DFT results

| formula | functional | result |
|---|---|---|
| sample 17 of the contact of amorphous Ti0.50Si0.50 on silicon with Si replaced by Sb at plane 3, site 1 (4 Si neighbours) | r2SCAN (VASP, relaxed, force limit: 0.015, k points: 4, spin orbit: False) | E_seg relative to the bulk -0.332 eV; change in n-type Schottky barrier height -0.414 eV; ΔV on dopant incorporation 9.57 Å3 |
| B for Si in plane 2 (site 2, with 4 Si as neighbours) at a contact of amorphous Ni0.50Si0.50 on Si, sample 4 | r2SCAN (VASP, relaxed) | E_seg relative to the bulk -0.0854 eV; change in n-type Schottky barrier height 0.278 eV; ΔV on dopant incorporation -11.9 Å3 |
| sample 4 of the contact of amorphous Co0.50Si0.50 on silicon with Si replaced by Sb at plane 2, site 1 (4 Si neighbours) | HSE06 + spin-orbit coupling | E_seg relative to the bulk -0.733 eV; change in n-type Schottky barrier height -0.191 eV |
| a-Ti0.50(Si,Ge)0.50/Si0.5Ge0.5 junction (sample 3) with one Ge atom of the amorphous film (site 13, next to 8 Ti and 1 Si) replaced by Ga | HSE06 (VASP, unrelaxed) | E_seg relative to the bulk -0.305 eV; change in n-type Schottky barrier height -0.0215 eV |
| a-Ti0.50(Si,Ge)0.50/Si0.5Ge0.5 (contact sample 6, dopant: P on Ge, plane 4, site 3, NN: 1 Ge, 3 Si) | HSE06 (VASP, unrelaxed) | E_seg relative to the bulk -0.509 eV; change in n-type Schottky barrier height -0.754 eV |
| As substituting for Si in atomic layer 2 of the interface between amorphous Ti0.50Si0.50 and Si (site 1, coordinated by 1 Ti and 4 Si, sample 11) | HSE06 + spin-orbit coupling | E_seg relative to the bulk -0.553 eV; change in n-type Schottky barrier height -0.147 eV |
| sample 4 of the contact of amorphous Ni0.50Si0.50 on silicon with Si replaced by Sb at plane 5, site 3 (4 Si neighbours) | r2SCAN (VASP, relaxed, k points: 6, spin orbit: False) | E_seg relative to the bulk -0.48 eV; change in n-type Schottky barrier height -1.24 eV; ΔV on dopant incorporation 7.77 Å3 |
| B for Si in the film (site 14, with 6 Ti and 2 Si as neighbours) at a contact of amorphous Ti0.33Si0.67 on Si, sample 4 | PET-MAD (a learned potential, unrelaxed) | E_seg relative to the bulk -0.102 eV |
| sample 3 of the contact of amorphous Ti0.33Si0.67 on silicon with Si replaced by In at plane 2, site 1 (4 Si neighbours) | PET-MAD (a learned potential, unrelaxed) | E_seg relative to the bulk 0.0237 eV |
| Se substituting for Si in the film (site 5, 6 Ti and 2 Si neighbors) of the amorphous Ti0.50Si0.50/Si contact (wide sample 4) | HSE06 + spin-orbit coupling | E_seg relative to the bulk -2.05 eV; change in n-type Schottky barrier height 0.0464 eV |
| In substituting for Si in atomic layer 1 of the interface between amorphous Co0.50Si0.50 and Si (site 2, coordinated by 3 Co and 4 Si, sample 1) | HSE06 + spin-orbit coupling | E_seg relative to the bulk -0.929 eV; change in n-type Schottky barrier height -0.0108 eV |
| Se-doped a-Ti0.50(Si,Ge)0.50/Si0.5Ge0.5 contact (wide-cell sample 4, dopant on Ge site 5 in plane 4, with 2 Ge and 2 Si neighbors) | HSE06 + spin-orbit coupling | E_seg relative to the bulk -1.38 eV; change in n-type Schottky barrier height -0.230 eV |
| sample 1 of the a-Ti0.33(Si,Ge)0.67/Si0.5Ge0.5 contact stack with Sb in place of Si in the amorphous layer (site 12, coordination shell of 5 Ti, 1 Ge and 1 Si) | PET-MAD (a learned potential, unrelaxed) | E_seg relative to the bulk -0.96 eV |
| substitutional In on Si site 1 (2 Ge and 2 Si neighbors) in layer 3 of the a-Ti0.62(Si,Ge)0.38/Si0.5Ge0.5 interface (sample 1) | HSE06 + spin-orbit coupling | E_seg relative to the bulk -0.439 eV; change in n-type Schottky barrier height 0.339 eV |
| sample 1 of the contact of amorphous Pt0.50Si0.50 on silicon with Si replaced by Al at plane 1, site 1 (4 Si neighbours) | r2SCAN (VASP, relaxed) | E_seg relative to the bulk -0.466 eV; change in n-type Schottky barrier height 0.214 eV; ΔV on dopant incorporation 2.06 Å3 |
| phosphorus dopant replacing silicon at film site 13, next to 6 Ti and 1 Si atoms, in sample 8 of an amorphous Ti0.50Si0.50 contact to silicon | HSE06 + spin-orbit coupling | E_seg relative to the bulk -1.48 eV; change in n-type Schottky barrier height -0.0135 eV |
| S substituting for Si in atomic layer 2 of the interface between amorphous Co0.50Si0.50 and Si (site 4, coordinated by 1 Co and 4 Si, sample 2) | r2SCAN (VASP, relaxed) | E_seg relative to the bulk -1.64 eV; change in n-type Schottky barrier height -0.553 eV; ΔV on dopant incorporation 6.09 Å3 |
| Al for Si in plane 2 (site 3, with 4 Si as neighbours) at a contact of amorphous Ti0.33Si0.67 on Si, sample 1 | r2SCAN (VASP, relaxed) | E_seg relative to the bulk -1.21 eV; change in n-type Schottky barrier height 0.127 eV; ΔV on dopant incorporation -4.49 Å3 |
| Sn for Ge in plane 1 (site 3, with 3 Ti, 1 Ge and 2 Si as neighbours) at a contact of amorphous Ti0.62(Si,Ge)0.38 on Si0.5Ge0.5, sample 3 | HSE06 + spin-orbit coupling | E_seg relative to the bulk 0.0225 eV; change in n-type Schottky barrier height -0.00673 eV |
| S substituting for Ge in plane 1 at the interface of amorphous Ti0.62(Si,Ge)0.38 on Si0.5Ge0.5 (site 3, with 4 Ti, 1 Ge and 1 Si neighbors, sample 4) | PET-MAD (a learned potential, unrelaxed) | E_seg relative to the bulk -1.70 eV |
| C at void site 1 (no neighbors) in the film of an a-Ti0.33Si0.67/Si contact (sample 4) | r2SCAN (VASP, relaxed, force limit: 0.01) | E_seg relative to the bulk -0.13 eV; change in n-type Schottky barrier height -0.0445 eV; ΔV on dopant incorporation 2.54 Å3 |
| B substituting for Ge in atomic layer 1 of the interface between amorphous Ti0.50Ge0.50 and Ge (site 3, coordinated by 2 Ti and 3 Ge, sample 1) | PET-MAD (a learned potential, unrelaxed) | E_seg relative to the bulk 0.174 eV |
| sample 1 of the contact of amorphous Pt0.50Si0.50 on silicon with Si replaced by In at plane 4, site 4 (4 Si neighbours) | r2SCAN (VASP, relaxed, k points: 4, spin orbit: False) | E_seg relative to the bulk -0.248 eV; change in n-type Schottky barrier height -0.140 eV; ΔV on dopant incorporation 9.36 Å3 |
| sample 2 of the contact of amorphous Ti0.33Si0.67 on silicon with Si replaced by Ga at plane 4, site 4 (4 Si neighbours) | r2SCAN (VASP, relaxed) | E_seg relative to the bulk -0.436 eV; change in n-type Schottky barrier height 0.689 eV; ΔV on dopant incorporation -1.47 Å3 |